{"formula": "Co grain-boundary diffusion in fcc Cu along the Σ5 (210)[001] symmetric tilt boundary", "xc": "r²SCAN", "remark": "this method missed its lab check", "energy barrier for migration along [001] of the pair formed by Co on a Cu site and a Cu vacancy [eV]": 0.43, "energy barrier for migration along [1-20] of the pair formed by Co on a Cu site and a Cu vacancy [eV]": 0.43, "Em(Co_i) along [001], interstitial or interstitialcy [eV]": 0.71, "Em(Co_i) along [1-20], interstitial or interstitialcy [eV]": 0.95}